Simulation summary

Na3AlBi2 (Ibam)
functional: r²SCAN+rVV10
distance to the next valence band: 0.04 eV

Ba(BrO<sub>3</sub>)<sub>2</sub> (barium bromate) (C2/c, no. 15)
functional: DFT (r2SCAN)
distance to the next valence band: 0.01 eV

rutile magnesium difluoride (P4<sub>2</sub>/mnm, no. 136)
functional: DFT (r2SCAN)
distance to the next valence band: 0.25 eV

C<sub>14</sub>H<sub>14</sub>OSe (P-1, no. 2)
functional: r²SCAN+rVV10
distance to the next valence band: 0.02 eV

cesium samarium actinium selenide Cs<sub>3</sub>Sm<sub>2</sub>AcSe<sub>6</sub> (C2/m, no. 12)
functional: r²SCAN+rVV10
distance to the next valence band: 0.00 eV

RbK3ZnSb2 (P63/mmc)
functional: r²SCAN+rVV10
distance to the next valence band: 0.00 eV

Sn<sub>2</sub>As<sub>2</sub>Se<sub>5</sub> (P-3m1, no. 164)
functional: r²SCAN+rVV10
distance to the next valence band: 0.63 eV

Li<sub>5</sub>PS<sub>4</sub>Cl<sub>2</sub> (Amm2, no. 38)
functional: DFT (r2SCAN)
distance to the next valence band: 0.27 eV

AgC<sub>4</sub>PN<sub>4</sub>F<sub>2</sub> (Pbcm, no. 57)
functional: DFT (r2SCAN)
distance to the next valence band: 0.00 eV

Li<sub>2</sub>PbTeO<sub>6</sub> (Pnn2, no. 34)
functional: DFT (r2SCAN)
distance to the next valence band: 0.02 eV

lithium copper fluoride LiCuF<sub>6</sub> (C2/c, no. 15)
functional: DFT (r2SCAN)
distance to the next valence band: 0.00 eV

C10H18N2O3 (P21)
functional: r²SCAN+rVV10
distance to the next valence band: 0.00 eV

Fr2NaAsF6 (Fm-3m)
functional: DFT (r2SCAN)
distance to the next valence band: 2.18 eV

InHCl (I4/mmm, no. 139)
functional: r²SCAN+rVV10
distance to the next valence band: 0.43 eV

lithium scandium iodide Li<sub>3</sub>ScI<sub>6</sub> (C2, no. 5)
functional: r²SCAN+rVV10
distance to the next valence band: 0.00 eV

(NH4)2Se2 (Amm2)
functional: r²SCAN+rVV10
distance to the next valence band: 0.16 eV

NdSeF (P4/nmm, no. 129)
functional: DFT (r2SCAN)
distance to the next valence band: 0.00 eV

Hg<sub>3</sub>Se<sub>2</sub>Cl<sub>2</sub> (I2<sub>1</sub>3, no. 199)
functional: r²SCAN+rVV10
distance to the next valence band: 0.00 eV

C<sub>18</sub>H<sub>6</sub>F<sub>10</sub> (P-1, no. 2)
functional: r²SCAN+rVV10
distance to the next valence band: 0.91 eV

bismuth magnesium vanadium oxide BiMgVO<sub>5</sub> (P2<sub>1</sub>/c, no. 14)
functional: DFT (r2SCAN)
distance to the next valence band: 0.00 eV

AgH2As3O9 (P-1)
functional: DFT (r2SCAN)
distance to the next valence band: 0.17 eV

TiNF (titanium nitride fluoride) (P4/nmm, no. 129)
functional: DFT (r2SCAN)
distance to the next valence band: 1.87 eV

C<sub>6</sub>H<sub>24</sub>F<sub>6</sub>N<sub>2</sub>O<sub>2</sub>Sn (C2/m, no. 12)
functional: r²SCAN+rVV10
distance to the next valence band: 0.00 eV

PbCl2-type tin dichloride
functional: r²SCAN+rVV10
distance to the next valence band: 0.00 eV

TlCdBrCl<sub>2</sub> (Cmcm, no. 63)
functional: r²SCAN+rVV10
distance to the next valence band: 0.00 eV

lanthanum tin oxide La<sub>3</sub>SnO<sub>6</sub> (R-3, no. 148)
functional: DFT (r2SCAN)
distance to the next valence band: 1.57 eV

C<sub>5</sub>H<sub>8</sub>NO<sub>3</sub>PS (P2<sub>1</sub>/c, no. 14)
functional: r²SCAN+rVV10
distance to the next valence band: 0.00 eV

K<sub>2</sub>RuONCl<sub>5</sub> (potassium pentachloronitrosylruthenate) (Pnma, no. 62)
functional: DFT (r2SCAN)
distance to the next valence band: 0.00 eV

C<sub>10</sub>H<sub>12</sub>Br<sub>4</sub>O (P2<sub>1</sub>, no. 4)
functional: r²SCAN+rVV10
distance to the next valence band: 0.09 eV

calcium cerium silver chloride CaCeAg<sub>2</sub>Cl<sub>8</sub> (P2/m, no. 10)
functional: r²SCAN+rVV10
distance to the next valence band: 0.18 eV

NaAu(SO<sub>4</sub>)<sub>2</sub> (P2<sub>1</sub>/c, no. 14)
functional: DFT (r2SCAN)
distance to the next valence band: 0.00 eV

GaAl(BO<sub>3</sub>)<sub>2</sub> (R-3, no. 148)
functional: DFT (r2SCAN)
distance to the next valence band: 0.00 eV